First-principles data

formula & symmetry & system & theory & remark & result \\
\hline
amorphous SiO$_{2}$ with a surface OH density of 4.1 nm⁻² & - & etch step (*O)3SiF + HBr(g) → (*O)2SiBrF + *OH (HBr breaking the Si-O back bond), Si site with initial bond lengths Si-F 1.58 Å and Si-O 1.60, 1.61, 1.63 Å, breaking the 1.63 Å bond, 1.45 nm² cell & transition-state theory on HSE06-D3(BJ)//r2SCAN+rVV10 & r2SCAN+rVV10 missed its lab check on barriers; one patch of a glass that a learned potential made; one site of one small amorphous model; the reference surface relaxed to a lower form; the surface is metastable, as it has a lower form & log10 of the forward rate per vacant site (s⁻¹) from the gas at a reactant partial pressure of 1 Torr and 25 °C -15.9; log10 of the forward rate per vacant site (s⁻¹) from the gas at a reactant partial pressure of 1 Torr and 250 °C -8.1; log10 of the forward rate per vacant site (s⁻¹) from the gas at a reactant partial pressure of 1 Torr and 600 °C -3.8; log10 of the elementary-step rate constant in s⁻¹ from the adsorbed state at T = 25 °C -11.8; log10 of the elementary-step rate constant in s⁻¹ from the adsorbed state at T = 250 °C -1.8; log10 of the elementary-step rate constant in s⁻¹ from the adsorbed state at T = 600 °C 3.5 \\
Ge & Fd$\bar{3}$m & periodically ordered alloy containing 1 Be_Ge per 16 Ge lattice sites, F$\bar{4}$3m Ge$_{15}$Be cell, zero net charge, (111)[11$\bar{2}$] shear deformation with all other strains free to relax & r²SCAN & on a k-mesh that may miss the band edges & calculated HOMO–LUMO gap under 38.5% shear strain (zero if the impurity introduces free carriers) 0.00 eV; calculated HOMO–LUMO gap under 42% shear strain (zero if the impurity introduces free carriers) 0.00 eV \\
the reaction 4 Ti(CH3)Cl3(g) + NH3(g) → TiN(s) + 3 TiCl4(g) + CH3(g) + 3 CH4(g) & - & - & rev-vdW-DF2 & this method missed its lab check, putting depositions too far uphill & electronic energy change of the reaction, ΔE -3.19 eV; free energy change of the reaction at 200 °C, 1 bar of each gas -3.90 eV; free energy change of the reaction at 300 °C, 1 bar of each gas -4.03 eV; free energy change of the reaction at 400 °C, 1 bar of each gas -4.15 eV \\
the reactant complex of the gas-phase protolysis HfI4 + PH3 → Hf(PH2)I3 + HI & - & singlet & PW6B95-D3(BJ)//ωB97X-D3(BJ) & not checked against measurements & enthalpy relative to the separated reactants at 298 K -50.3 kJ mol⁻¹ \\
amorphous indium zinc oxide with an atomic In:Zn ratio of 1:3 & - & O atom (bonded to 2 In and 2 Zn; 2.77 Å from the defect) at interstitial H (charge -1; as a hydroxyl; nearest metals Zn at 2.3 Å, Zn at 2.5 Å, Zn at 2.7 Å, In at 2.7 Å and In at 2.7 Å) & LAK on r2SCAN geometries & such values missed their lab check; a learned potential made the glass; it may ionize in a larger cell; metals trap two of the electrons, and in HSE06 such forms are almost never as stable as charge +1; the sign means little, as η is near 1 & C_Q(¹⁷O) 2.70 MHz \\
step Mo(acac)3* → Mo(acac)2* + acac* on the (110) face of molybdenum precovered by 4.6 CH$_{3}$ adsorbates per nm² & - & 1.75 nm² cell, acac: acetylacetonate & RPBE//rev-vdW-DF2 & any barrier to entering the layer is left out & apparent activation energy relative to the gas-phase reactant 3.60 eV \\
4H-SiC & - & Ir interstitial defect, 4H polytype, charge +2, spin 1/2, about Cs symmetry, nucleus: Si with 4 C at 1.76 to 2.04 Å and 1 Ir at 2.18 Å, 2.18 Å from the atom with the most spin & r2SCAN on HSE06 geometries & this charge is never the stable one; sensitive to the k-mesh; the isotropic part lacks core polarization & isotropic ²⁹Si hyperfine parameter A$_{iso}$ -13.5 MHz; ²⁹Si dipolar hyperfine coupling T (A∥ = a$_{iso}$ + 2T) -6.80 MHz \\
Zn/Zr co-substituted AlN in the layered hexagonal phase, kept flat, with cation-site fractions of 8.33% and 8.33%, respectively & - & in-plane lattice fixed to that of wurtzite (0001) at +2% biaxial strain, one Al$_{40}$Zn$_{4}$Zr$_{4}$N$_{48}$ special quasirandom structure & r2SCAN+rVV10 & not checked against measurements & film energy relative to the wurtzite-type film 229.6 meV per formula unit \\
germanium dangling bond with two Si back-bonds and one Ge back-bond near the SiO$_{2}$/Si$_{0.25}$Ge$_{0.75}$(001) interface, Si$_{0.25}$Ge$_{0.75}$ relaxed & - & 0.9 Å into the Si0.25Ge0.75 from interface 1, total charge 0, reaction: Ge-H + H2O → Ge-OH + H2 & HSE & one path at one site in one model; the products have a lower arrangement; not checked against measurements & reverse activation energy 0.95 eV \\
near-interfacial O_i defect in an a-HfO$_{2}$/a-InGaZnO$_{4}$ stack & - & in a-HfO$_{2}$, 3.8 Å from interface 1, bonded to 3 Hf when q = +2 and to 1 Ga + 2 Hf + 1 In when q = -2 & r²SCAN & one site in one model; the defect moves or rebonds away from this site; its depth differs with its charge; the same calculation in HSE06 missed its lab check & effective correlation energy U for defect charge q = -1 -1.54 eV \\
aqueous [V(H$_{2}$PO$_{4}$)(OH)(H$_{2}$O)$_{4}$]⁺ ion & - & octahedral, triplet, ligand bound by 1 phosphoryl O, protonated at phosphoryl O ×2; ligand, in any protonation state: phosphate & ωB97M-V/SMD//B3LYP-D4 with 12 explicit outer waters & - & summed IAO partial charge of the outer waters 0.44 e \\
phosphorus in place of an titanium atom in amorphous TiSi & - & site-averaged & r²SCAN & a learned potential made the glass & Bader charge of P -1.22 e; P Bader volume 19.9 Å^3; magnetic moment per P atom 0 Bohr magnetons; d$_{min}$(P–X), X = any neighbouring atom 2.38 Å \\
hydroxylated anatase TiO2(001), with 4.7 terminal OH per nm² & - & surface O atom (bonded to Ti, and to Ti of the adsorbate; 0.1 Å below the adsorbate-free surface's top heavy atom; one of 2 alike) beside the adsorbed product of the step (O)2Ti(OiPr)2* + H2O → (O)2Ti(OH)(OiPr)* + iPrOH (earlier: Ti(OiPr)4 binds at O-H and loses OiPr as iPrOH, then the grafted group loses OiPr as iPrOH to another O-H), coverage 0.78 per nm² & r2SCAN on r2SCAN+rVV10 geometries & the real surface's full reconstruction is left out; the product may have lower forms & ground-state q$_{Bader}$(O) -1.10 e; final-state Bader charge of O, including the core-hole charge -0.69 e \\
[Zn(C$_{2}$H$_{3}$N$_{3}$)$_{2}$(H$_{2}$O)$_{4}$]2+ = [Zn(C$_{2}$H$_{2}$N$_{3}$)(C$_{2}$H$_{3}$N$_{3}$)(H$_{2}$O)$_{4}$]+ + H+ (aqueous) & - & ligand, in any protonation state: 1,2,4-triazole & PBE0-D3(BJ)/SMD//B3LYP-D4 with 12 explicit outer waters & the same calculation in ωB97M-V/SMD missed its lab check; the method's mean absolute error on like measurements is 2.2 log units & −log₁₀ K$_{a}$ (T = 25 °C) 3.9 \\
Ir(acac)2(ads) + O(ads) → Ir(acac)(ads) + CH$_{3}$C(O)$_{2}$CHC(CH$_{3}$)O(ads) on Ir(100) & - & acac: acetylacetonate & optB88-vdW//rev-vdW-DF2 & this method puts whole depositions too far uphill & reaction energy at infinite separation of the adsorbed species 0.06 eV \\
dissociation of adsorbed SiH$_{3}$N(CH$_{3}$)$_{2}$ into adsorbed N(CH$_{3}$)$_{2}$ and SiH$_{3}$ on the Si-terminated (111) surface of C54 TiSi$_{2}$ carrying 17.6 Ti atoms per nm² & - & surface cell area 1.36 nm² & RPBE//rev-vdW-DF2 & the program warned about an electronic state; an adsorbed state may be short-lived; it may split as it lands & energy barrier for the surface reaction from the adsorbed initial state 0.17 eV \\
α-Al$_{2}$O$_{3}$(0001), hydroxylated, 15.3 bridging OH groups/nm² & - & reaction O-H* + O-Hf(NEtMe)3* → (O)2Hf(NEtMe)2* + HNEtMe (later ligand exchange; following O-H* + Hf(NEtMe)4 → O-Hf(NEtMe)3* + HNEtMe; the grafted Hf is bonded to one O and two OH of the surface), 1.37 nm² surface cell & rev-vdW-DF2//r2SCAN+rVV10 & r2SCAN+rVV10 missed its lab check on barriers; the path ends above the lowest product, and the step's own rise may be far lower & overall energy barrier including desorption (largest rise from any state to a later one) 0.92 eV \\
GaP & - & P antisite on the Ga site, charge +1, spin 1/2, about C3v symmetry, nucleus: P with 3 Ga at 2.34 to 2.35 Å and 1 P at 2.57 Å, with the most spin & PBEsol on HSE06 geometries & the isotropic part lacks core polarization; in a test radical the isotropic part was over 25% off the all-electron value & ³¹P Fermi contact hyperfine constant 519 MHz; b(³¹P) (A∥ = a + 2b) 105 MHz \\
monoclinic HfO$_{2}$ & P2$_{1}$/c & Al substituting for Hf adjacent to Ta substituting for Hf, most stable geometry for each charge state & DD-r2SCAN & the supercell may bias an open shell's anisotropy; not checked against measurements & strain derivative of the defect formation energy, dE_f/dε, for biaxial tension in the (001) plane, q = -1, E$_{F}$ at the VBM 225 meV/%; strain coefficient of the formation energy for uniaxial stress along [100], tension positive, charge state q = -1, E$_{F}$ = VBM -9 meV/% \\
amorphous gallium zinc oxide with an atomic Ga:Zn ratio of 1:2 & - & O atom (bonded to 4 Zn; 3.38 Å from the defect) at an O vacancy holding one H (charge -1; as H on metal; the missing O was bonded to 4 Zn; nearest metals Zn at 1.8 Å, Zn at 1.8 Å, Zn at 2.0 Å, Zn at 2.2 Å and Ga at 3.1 Å) & r²SCAN & not checked against measurements; a learned potential made the glass; it may ionize in a larger cell; metals trap two of the electrons, and in HSE06 such forms are almost never as stable as charge +1; without the cell's charged background, about 0.2 eV higher per unit of positive charge; with the core hole its sign may differ & O 1s binding energy shift in the initial-state approximation, relative to the O mean in the pristine film -0.31 eV; initial-state chemical shift of the O 1s XPS binding energy from the same atom's defect-free value 0.07 eV \\
bare Si(100) p(2×2) surface with tilted dimers & - & Mg atom (in C5H5Mg; bonded to 5 C, and to 2 Si of the surface) of the adsorbed product of the step MgCp2 → Mg(C5H5)* + C5H5*, at a coverage of 0.85/nm² & PBEsol ΔSCF on r2SCAN+rVV10 geometries & its lab check passed, but had no case like this; its calibration, in a metal, may not carry over; the product may have lower forms & Mg 2p3/2 core-level binding energy (CLBE, from the surface's pre-adsorption vacuum level, aligned to one measured peak) 54.97 eV \\
the second intermediate in the aqueous cleavage of the Si-N bond of Si(OSiH3)2(NH2)-NHSiH3 (a cluster model of silicon oxynitride) by two HF & - & 3 further explicit waters, etchant at 1 mol/L, its parts already together, associative path; at this point: adduct & ωB97M-V/SMD//B3LYP-D4 & - & Wiberg bond order between the central Si and the leaving N 0.56; IAO charge on the central Si atom 1.87 e; leaving-nitrogen IAO charge -0.98 e; Si-F WBO (newly formed bond) 0.48 \\
wet-etch step in which the Ge-O bond of the SiGe oxide model GeF$_{3}$-OSiH$_{3}$ is acid-hydrolyzed with aqueous H$_{3}$O⁺ & - & extra explicit waters: 3, etchant: 1 M, mechanism: associative & ωB97M-V/C-PCM//B3LYP-D4 & this method missed its lab check & free-energy difference at 25 °C (first intermediate, an adduct, minus separated reactants) 42.1 kJ mol⁻¹; Gibbs energy of the Ge–O bond-forming transition state (TS2) at 25 °C measured from the reactants at infinite separation 29.0 kJ mol⁻¹; Gibbs free energy of the second intermediate (adduct) relative to the separated reactants at 25 °C 8.2 kJ mol⁻¹; G(TS3, H transfer) − G(isolated reactants) at 25 °C 24.5 kJ mol⁻¹; Gibbs energy ΔG at 25 °C of the third intermediate (an adduct) referenced to infinitely separated reactants 3.8 kJ mol⁻¹; free energy of the adduct INT4 relative to the isolated reactants at 25 °C 13.8 kJ mol⁻¹ \\
BH2F adsorbed on Rh(100) & - & - & detailed balance with unit sticking on r2SCAN+rVV10//rev-vdW-DF2 & the same calculation in rev-vdW-DF2 missed its lab check on binding energies; some starts fell apart, so it may be short-lived & log10 of the thermal desorption rate constant k$_{des}$ in s⁻¹ at 200 °C 12.4; log10 of the thermal desorption rate constant k$_{des}$ in s⁻¹ at 300 °C 12.5; log10 of the thermal desorption rate constant k$_{des}$ in s⁻¹ at 400 °C 12.5 \\